Simulation summary

r2SCAN+U gives MgMnO2 (space group R-3m, No. 166) a mean phonon frequency (Mg) of 328 cm-1, a mean phonon frequency (Mn) of 195 cm-1 and a mean phonon frequency (O) of 397 cm-1.

r2SCAN with spin–orbit coupling gives p-type carriers in olivine-type LiMgAsO4 a highest power factor over relaxation time (300 K) of 8.5 ×10¹⁰ W/(m K² s), a highest power factor over relaxation time (600 K) of 18 ×10¹⁰ W/(m K² s) and a highest power factor over relaxation time (900 K) of 21 ×10¹⁰ W/(m K² s).

HSE06 with spin–orbit coupling gives ordered Sn0.125Ge0.875Te (space group R3m, No. 160) a undoped carriers of each sign (300 K) of 2.5e+14 per cm³, a undoped carriers of each sign (600 K) of 1.8e+17 per cm³ and a undoped carriers of each sign (900 K) of 2.5e+18 per cm³.

r2SCAN with spin–orbit coupling gives p-type carriers in ZrPdSi (space group Pnma, No. 62) (remark: The undoped crystal's own electrons and holes change the coefficient by 10 μV/K or more up to 10²¹ per cm³ at 300 K, up to 10²¹ at 600 K and up to 10²¹ at 900 K, and the second set's often at heavier doping and lower temperature too. Those values, of which some even have their sign reversed, hang on the overlap, and on giving electrons and holes the same relaxation time. HSE06 gives these bands no gap) a highest power factor over relaxation time (300 K) of 12 ×10¹⁰ W/(m K² s), a highest power factor over relaxation time (600 K) of 17 ×10¹⁰ W/(m K² s) and a highest power factor over relaxation time (900 K) of 11 ×10¹⁰ W/(m K² s).

r2SCAN with spin–orbit coupling predicts that holes in SrCaAl2Si2N6 (space group P1) has a highest power factor over relaxation time (300 K) of 7.2 ×10¹⁰ W/(m K² s), a highest power factor over relaxation time (600 K) of 17 ×10¹⁰ W/(m K² s) and a highest power factor over relaxation time (900 K) of 27 ×10¹⁰ W/(m K² s).

r2SCAN with spin–orbit coupling predicts that p-type carriers in Ba3Sc2O5S (space group P4/mmm, No. 123) has a Seebeck coefficient at 600 K (doping 1e+18 per cm³) of 687 μV/K, a Seebeck coefficient at 600 K (doping 1e+19 per cm³) of 489 μV/K, a Seebeck coefficient at 600 K (doping 1e+20 per cm³) of 296 μV/K and a Seebeck coefficient at 600 K (doping 1e+21 per cm³) of 128 μV/K.

HSE06 hybrid DFT gives Mg2FeTa2O8 (space group C2/c, No. 15) an electronic permittivity of 3.86, a refractive index of 1.97, a birefringence of 0.076, a reflectance below the gap of 0.106 and an electronic polarisability of 17.1 Å³ per formula unit.

HSE06 with spin–orbit coupling predicts that negative charge carriers (e⁻) in boron carbide (space group Cm, No. 8) has a Seebeck coefficient at 900 K (doping 1e+18 per cm³) of -743 μV/K, a Seebeck coefficient at 900 K (doping 1e+19 per cm³) of -545 μV/K, a Seebeck coefficient at 900 K (doping 1e+20 per cm³) of -349 μV/K and a Seebeck coefficient at 900 K (doping 1e+21 per cm³) of -167 μV/K.

r2SCAN with spin–orbit coupling gives holes in BiMg2VO6 (space group Cmcm) a Seebeck coefficient at 900 K (doping 1e+18 per cm³) of 792 μV/K, a Seebeck coefficient at 900 K (doping 1e+19 per cm³) of 593 μV/K, a Seebeck coefficient at 900 K (doping 1e+20 per cm³) of 395 μV/K and a Seebeck coefficient at 900 K (doping 1e+21 per cm³) of 201 μV/K.

r2SCAN meta-GGA gives FeV2Se4 (space group Cm) (at 600 K) a frequency below which heat is carried in 100 nm grains (50%) of 58 cm-1 and a frequency below which heat is carried in 100 nm grains (90%) of 144 cm-1.

r2SCAN with spin–orbit coupling predicts that p-type carriers in palladium selenite (space group P2_1/m, No. 11) (remark: The undoped crystal's own electrons and holes change the coefficient by 10 μV/K or more up to 10¹⁸ per cm³ at 900 K, and the second set's often at heavier doping and lower temperature too. Those values hang on the gap, and on giving electrons and holes the same relaxation time. r2SCAN usually makes a gap too narrow. HSE06 gives these bands a gap of 2.80 eV) has a Seebeck coefficient at 300 K (doping 1e+18 per cm³) of 626 μV/K, a Seebeck coefficient at 300 K (doping 1e+19 per cm³) of 428 μV/K, a Seebeck coefficient at 300 K (doping 1e+20 per cm³) of 236 μV/K and a Seebeck coefficient at 300 K (doping 1e+21 per cm³) of 86 μV/K.

r2SCAN with spin–orbit coupling predicts that GST124 (space group R3m, No. 160) (remark: The undoped crystal's own electrons and holes change the coefficient by 10 μV/K or more up to 10¹⁹ per cm³ at 300 K, up to 10²⁰ at 600 K and up to 10²⁰ at 900 K, and the second set's often at heavier doping and lower temperature too. Those values hang on the overlap, and on giving electrons and holes the same relaxation time. r2SCAN can close a real gap. HSE06 gives these bands no gap) has a undoped conductivity over relaxation time (300 K) of 4.7 ×10¹⁸ per Ω m s, a undoped conductivity over relaxation time (600 K) of 6.0 ×10¹⁸ per Ω m s and a undoped conductivity over relaxation time (900 K) of 8.1 ×10¹⁸ per Ω m s.

r2SCAN with spin–orbit coupling predicts that Co3InSnS2 (space group R-3m, No. 166) (remark: The undoped crystal's own electrons and holes change the coefficient by 10 μV/K or more up to 10¹⁹ per cm³ at 300 K, up to 10²⁰ at 600 K and up to 10²¹ at 900 K, and the second set's often at heavier doping and lower temperature too. Those values hang on the gap, and on giving electrons and holes the same relaxation time. r2SCAN usually makes a gap too narrow. HSE06 gives these bands a gap of 0.62 eV) has a undoped Seebeck coefficient (a, 300 K) of 165 μV/K, a undoped Seebeck coefficient (a, 600 K) of 66 μV/K, a undoped Seebeck coefficient (a, 900 K) of 27 μV/K, a undoped Seebeck coefficient (c, 300 K) of 122 μV/K, a undoped Seebeck coefficient (c, 600 K) of 74 μV/K and a undoped Seebeck coefficient (c, 900 K) of 40 μV/K.

r2SCAN meta-GGA gives Heusler ScPd2Al a highest phonon frequency of 309 cm-1, a mean phonon frequency of 161 cm-1, a Debye temperature of the mean phonon frequency of 308 K, a widest phonon gap of 36 cm-1, a zero point energy of 29.9 meV/atom and an isochoric specific heat at 298 K of 0.330 J/(g K).

r2SCAN+rVV10 gives PbS (space group Pnma) (at 300 K) a cubic forces at classical thermal displacements percent of harmonic of 23, a four phonon percent of heat carrying phonons scattering of 10 and a tunnelling percent of conductivity of 10.

r2SCAN meta-GGA gives zinc thioaluminate (space group I-42m, No. 121) a mean longitudinal polar phonon of 48 meV.